| Compound | Symmetry | System | Functional | Remark | Result |
|---|---|---|---|---|---|
| amorphous gallium-zinc oxide (5:1 Ga:Zn) | - | Ga atom (with a share of the trapped electrons; neighbours O at 1.84, 1.91 and 1.95 Å; nearest metal Ga at 2.39 Å; 2.47 Å from the defect) at interstitial H (charge -1; as a hydroxyl; nearest metals Ga at 2.3 Å, Ga at 2.5 Å, Ga at 2.6 Å, Zn at 2.7 Å and Ga at 2.9 Å) | HSE06 ΔSCF on r2SCAN geometries | not checked against measurements; a learned potential made the glass; metals trap two of the electrons; without the cell's charged background, about 0.2 eV higher per unit of positive charge | XPS chemical shift ΔE<sub>b</sub> of the Ga 2p level relative to its mean in the defect-free film -0.47 eV |
| BN | F-43m | Mn on B's site, charge +2, spin 1, about Td symmetry | DD-PBE0 on HSE06 geometries | - | spin population summed over all B atoms 0.16 electrons; spin population summed over all Mn atoms 2.19 electrons; spin population summed over all N atoms -0.35 electrons |
| amorphous multicomponent oxide with In, Ga and Zn cations in a mole ratio of 3:1:1 | - | In atom (bonded to 6 O; to 5 O without the defect; 3.14 Å from the defect) at an O vacancy (charge +2; the missing O was bonded to 3 In; nearest metals In at 2.2 Å, In at 2.5 Å, In at 3.1 Å, Ga at 3.5 Å and In at 3.5 Å) | r²SCAN | such values missed their lab check, which had only other elements; a learned potential made the glass | ¹¹⁵In quadrupole coupling C_Q (eQV_zz/h) 284 MHz; EFG asymmetry parameter η 0.16 |
| hexagonal GaN | - | phosphorus-arsenic pair (PN–AsN), charge +1, spin 1/2, about C1 symmetry, nucleus: Ga with 3 N at 1.92 to 1.93 Å and 1 As at 2.29 Å, 2.29 Å from the atom with the most spin, the lower in isotropic coupling's size of 2 such | r2SCAN on HSE06 geometries | the isotropic part lacks core polarization; in a test radical the isotropic part was over 25% off the all-electron value | A<sub>iso</sub>(⁶⁹Ga) -28.8 MHz; Ga-69 dipolar hyperfine constant A<sub>dip</sub> (A∥ = A<sub>iso</sub> + 2A_dip) -1.57 MHz |
| Zn_i in a-Si:H ([H] = 10 at.%) | - | most stable site in each amorphous cell, cell-averaged | HSE06 on r2SCAN geometries | not checked against measurements; a learned potential made the glass; charge or spin leaves the guest in some cells; an electronic state is unsure; a charge between them is left out, as it didn't stay on the guest | trap level E<sub>t</sub> − E<sub>v</sub> (+2/0) 0.32 eV |
| gas-phase oxidative addition Cu(hfac) + HCl → CuH(hfac)Cl | - | hfac: hexafluoroacetylacetonate | PW6B95-D3(BJ)//ωB97X-D3(BJ) | the same calculation in ωB97M-V missed its lab check on transition metals' reaction enthalpies; a species has a lower, rearranged form; a species is a high-lying triplet, not what would really form | enthalpy change from reactants to products at 298 K 151.7 kJ mol⁻¹ |
| gas-phase dissociation Cu(nacnac)(CNMe)⁺ → Cu(nacnac)⁺ + CNMe | - | CNMe: methyl isocyanide, nacnac: N,N'-dimethyl-2,4-pentanediiminato | ωB97M-V//ωB97X-D3(BJ) | not checked against measurements | energy of dissociation at 0 K 1.99 eV |
| amorphous multicomponent oxide with In, Ga and Zn cations in a mole ratio of 10:1:1 | - | O atom (neighbours Ga at 1.84 Å (which has 4 O), Zn at 1.87 Å (4 O), In at 2.12 Å (5 O); 3.91 Å from the defect) at an O vacancy holding one H (charge -1; as H on metal; the missing O was bonded to 2 In and 1 Ga; nearest metals In at 1.6 Å, In at 2.1 Å, Ga at 2.4 Å, Zn at 3.6 Å and In at 3.9 Å) | r²SCAN | such values missed their lab check; a learned potential made the glass; it may ionize in a larger cell; metals trap two of the electrons, and in HSE06 such forms are almost never as stable as charge +1 | ¹⁷O C_Q 4.07 MHz; EFG asymmetry parameter η 0.38 |
| AlCpI2 adsorbed on Al/Cu-terminated θ-CuAl2(101) | - | - | detailed balance with unit sticking on rev-vdW-DF2 | this method missed its lab check on binding energies | log10 of the rate constant for desorption in s⁻¹ at 200 °C -3.0; log10 of the rate constant for desorption in s⁻¹ at 300 °C 0.5; log10 of the rate constant for desorption in s⁻¹ at 400 °C 2.9 |
| perovskite CaTiO<sub>3</sub>:Na,Ta (1 Na_Ca + 1 Ta_Ti per 8 f.u.) | - | single SQS, zero stress, space group P1, pseudocubic axes with a ≤ b ≤ c | LDA | not checked against measurements; the perovskite cell's tilts and polarity may come from its cation order; includes local shifts around the defects | avg. Ti polar shift ∥ a 0.007 Å; mean Ti polar displacement ⟨u<sub>b</sub>⟩ 0.003 Å; average polar shift of Ti in the c direction 0.052 Å |
| gas-phase HBr activation by Co(CO)<sub>2</sub>(NO) through oxidative addition to yield CoHBr(CO)<sub>2</sub>(NO) | - | - | ωB97X-D3(BJ) | - | internuclear distance of the reacting Br–H bond in the second reactant 1.42 Å; Mayer bond order in reactant 2 of the Br–H bond involved in the reaction 0.99; q(Br) (Hirshfeld, second reactant) -0.10 e |
| hydroxylated bixbyite In<sub>2</sub>O<sub>3</sub>(111) surface with 3.4 bridging OH groups per nm² | - | surface O atom (bonded to In, and to W of the adsorbate; 0.6 Å above the adsorbate-free surface's top heavy atom) beside the adsorbed product of the step O-H* + WF6 → O-WF5* + HF, coverage 0.56 × 10¹⁴ cm⁻² | r2SCAN ΔSCF on r2SCAN+rVV10 geometries | its lab check passed, but had no case like this; the product may have lower forms; less sure, as electrons probably drifted into a level that the hole pulls down | O 1s core ionization energy (relative to the vacuum level of the surface with no adsorbate, calibrated using one experimental peak) 536.28 eV; O 1s core-level shift with respect to the substrate line 2.41 eV; O 1s final-state shift vs. the substrate line 0.49 eV |
| monolayer-H-terminated 4H-SiC(000-1), one H per surface C atom, after adsorbing 24.4 O per nm² | - | removal of one surface atom as Si(g), in-plane supercell area: 0.98 nm2 | HSE06//r2SCAN+rVV10 | not checked against measurements; a rebuilt layer, which a real surface needn't reach; an upper bound; on the hexagonally stacked one of this polytype's two terraces | lowest-energy removal cost among the sites examined, any ligands taken off the surface 11.90 eV |
| thermally driven ALD of Cu on Cu(111) with copper 2,4-pentanedionate, Cu(C5H7O2)2, followed by H<sub>2</sub>O<sub>2</sub> | - | doses: 10 Pa for 2 s then 100 Pa for 10 s, with 5 s purges, acac: acetylacetonate | a mean-field microkinetic model on r2SCAN+rVV10//rev-vdW-DF2 (worse than guessing on published processes) | this model missed its lab check; the precursor already loosens a ligand as it lands; the model has no sink for the precursor's carbon, so any that stays limits growth; no sign that the precursor is stable; saturation is unsure, as dense layers rebuild the surface | upper edge of the ALD window within the scanned range of 50 to 400 °C 350 °C |
| wurtzite AlN | P63mc | C on N's site next to Y on Al's site, charge 0, spin 1/2, about C3v symmetry, nucleus: N with 4 Al at 1.88 to 1.90 Å, 2.88 Å from the atom with the most spin, mean of 3 alike | HSE06 | - | spin-up minus spin-down p occupation in the atom's PAW sphere 0.032 electrons |
| amorphous multicomponent oxide with In, Ga and Zn cations in a mole ratio of 2:1:3 | - | Zn atom (bonded to 4 O; 3.12 Å from the defect) at an O vacancy holding one H (charge -1; as H on metal; the missing O was bonded to 3 In and 1 Zn; nearest metals In at 2.0 Å, In at 2.1 Å, Zn at 2.4 Å, Zn at 3.2 Å and Zn at 3.2 Å) | r²SCAN | not checked against measurements; a learned potential made the glass; it may ionize in a larger cell; metals trap two of the electrons, and in HSE06 such forms are almost never as stable as charge +1; includes a lasting rearrangement of the glass; without the cell's charged background, about 0.2 eV higher per unit of positive charge; with the core hole its sign may differ | initial-state contribution to the Zn 1s binding energy shift from the average over Zn atoms in the defect-free film -0.28 eV; initial-state contribution to the Zn 1s binding energy shift, referenced to the same atom with no defect present -0.08 eV |
| 2H-MoS<sub>2</sub> | - | oxygen-fluorine pair (OS–FS), 2H polytype, at the measured lattice, charge -1, Cs symmetry, atom: the defect's O, with 3 Mo as neighbours | r²SCAN | - | largest principal self-force constant with all other atoms frozen 13.9 eV/Å²; on-site force constant along the intermediate principal axis (all other atoms fixed) 13.6 eV/Å²; minimum principal value of the onsite force-constant tensor Φ<sub>ii</sub> (all other atoms clamped) 13.1 eV/Å² |
| CH<sub>3</sub>OH(ads) → CH<sub>3</sub>O(ads) + H(ads) on Mo(321) at a CO precoverage of 9.0 nm⁻² | - | periodic surface cell of 1.11 square nanometres | harmonic transition-state theory on RPBE//rev-vdW-DF2 | the layer has a lower arrangement that the search missed; the layer rearranges into a higher form than its reference, and a lower one may exist; the search may have missed a lower arrangement of the layer; any barrier to entering the layer is left out | log10 γ (reaction probability per gas-phase collision with the surface, no blocking by the layer, 300 °C) -7.8 |
| (111) face of bare gold | - | ordered monolayer of the alcohol C4H10O (R-OH → RO* + ½ H2, R = butyl), coverage 5.49 molecules nm⁻², 2 per surface cell | rev-vdW-DF2 | this kind of calculation missed its lab check; such changes were mostly too negative; without the herringbone reconstruction | work function shift relative to the uncoated surface -0.73 eV |
| clean (110) surface of tungsten | - | O atom (bonded to C, and to W of the surface) of intact adsorbed benzaldehyde, coverage 0.88 × 10¹⁴ cm⁻² | PBEsol ΔSCF on r2SCAN+rVV10 geometries | its lab check passed, but had no case like this | E<sub>B</sub>(O 1s) (E<sub>F</sub> = 0, calibrated to one experimental line) 531.22 eV |
| dissociation of adsorbed HCl into adsorbed Cl and H on Si-terminated NbSi<sub>2</sub>(10-12) precovered with 5.2 Cl per nm² | - | periodic surface cell of 1.53 square nanometres | harmonic transition-state theory on RPBE//rev-vdW-DF2 | any barrier to entering the layer is left out | log10 γ (reaction probability per gas-phase collision with the surface, no blocking by the layer, 300 °C) -5.4 |
| amorphous indium-gallium oxide (1:5 In:Ga) | - | O atom (bonded to 3 Ga; 3.53 Å from the defect) at interstitial H (charge -1; as a hydroxyl; nearest metals Ga at 2.2 Å, Ga at 2.3 Å, Ga at 2.3 Å, Ga at 2.6 Å and Ga at 2.7 Å) | HSE06 on r2SCAN geometries | such values missed their lab check; a learned potential made the glass; metals trap two of the electrons, and in HSE06 such forms are almost never as stable as charge +1; includes a lasting rearrangement of the glass | ¹⁷O C_Q 5.01 MHz |
| α-cristobalite SiO2(101) with 4.9 single silanols per nm² | - | band of the antisymmetric C-H stretch of CH3 bonded to Si (6 modes per cell) at the reacting site before the step O-SiMe3* + ZnEt2 → O-ZnEt* + SiMe3Et (earlier: SiMe3(NMe2) binds at O-H and loses NMe2 as HNMe2), 1.6 nm² cell | rev-vdW-DF2 | not checked against measurements | absolute IR intensity A per cell (E-field perpendicular to the surface) 14 km/mol |
| antimonselite (Sb<sub>2</sub>Se<sub>3</sub>) | - | carbon in an interstitial position (C<sub>i</sub>) | r2SCAN+rVV10 with HSE06 band edges | a lower state may be missing | trap level E<sub>t</sub> − E<sub>v</sub> (+4/+2) 0.39 eV; trap depth E<sub>c</sub> − E<sub>t</sub> (+4/+2) 1.02 eV; trap level E<sub>t</sub> − E<sub>v</sub> (+2/-2) 0.64 eV; trap depth E<sub>c</sub> − E<sub>t</sub> (+2/-2) 0.77 eV |